DFT results

## WTeS (space group C2/m), 2D slab, 1L
PET-OMat-S+D3(BJ) (machine-learned potential) results
cleaving energy: 0.5 J/m2

## Sb4SSe2Te3 (space group Cm), sheet, 2 layers
PET-OMat-S+D3(BJ) (machine-learned potential) results
cleaving energy: 0.4 J/m2

## WMoSe4 (space group Cm), 2D slab, 2L
MACE-MPA-0+D3(BJ) (machine-learned potential) results
cleaving energy: 0.5 J/m2

## BiSb3Se2Te4 (space group Cm), sheet, 2 layers
PET-OMat-S+D3(BJ) (machine-learned potential) results
cleaving energy: 0.4 J/m2

## Ge2SSe (space group P2_1/m), 2D slab, 1L
vdW-DF-cx results
cleaving energy: 0.6 J/m2

## MoReS2Se2 (space group Cm), 2D slab, 2L
PBE+D3(BJ) results
cleaving energy: 0.6 J/m2

## Sb2Se2Te (space group R3m), 2D slab, 2L
PBE+D3(BJ) results
cleaving energy: 0.5 J/m2

## CdCl2 (space group R-3m), 2D slab, 2L
PBE+D3(BJ) results
cleaving energy: 0.2 J/m2

## 3R-MoTe2, 2D slab, 2L
rVV10 results
cleaving energy: 0.5 J/m2

## BiSb3S3Te3 (space group Cm), 2D slab, 1L
PBE+D3(BJ) results
cleaving energy: 0.5 J/m2

## Hf2TiSnS8 (space group P2/m), 2D slab, 1L
PBE+D3(BJ) results
cleaving energy: 0.4 J/m2

## Zr2N2ClBr (space group R3m), 2D slab, 3L
DFT-LDA results
cleaving energy: 0.2 J/m2

## TaNbS4 (space group Cm), sheet, 1 layer
PBE+D3(BJ) results
cleaving energy: 0.5 J/m2

## InGaSe2 (space group R3m), 2D slab, 1L
PET-OMAD-S+D3(BJ) (machine-learned potential) results
cleaving energy: 0.5 J/m2

## C (space group R-3m), 2D slab, 2L
DFT-LDA results
cleaving energy: 0.6 J/m2

## ZrSn3Se8 (space group P-3m1), 2D slab, 2L
r²SCAN+D3(BJ) results
cleaving energy: 0.3 J/m2

## BiSbSeTe2 (space group Pm), sheet, 2 layers
MACE-MPA-0+D3(BJ) (machine-learned potential) results
cleaving energy: 0.4 J/m2

## SnGeBi4Se8 (space group Cm), sheet, 2 layers
PBE+D3(BJ) results
cleaving energy: 0.4 J/m2

## BN (space group P-6m2), 2D slab, 4L
rVV10 results
cleaving energy: 0.5 J/m2

## As2Se3 (space group R-3m), 2D slab, 2L
PBE+D3 results
cleaving energy: 0.3 J/m2

## ZnCl2 (space group R-3m), 2D slab, 1L
PET-OMat-S+D3(BJ) (machine-learned potential) results
cleaving energy: 0.2 J/m2

## PbSnBr6 (space group R3), 2D slab, 1L
DFT-LDA results
cleaving energy: 0.2 J/m2

## BiSbSe2Te (space group P2/m), sheet, 1 layer
DFT-LDA results
cleaving energy: 0.3 J/m2

## 3R-MoS2 (space group R3m), 2D slab, 4L
PBE+D3(BJ) results
cleaving energy: 0.6 J/m2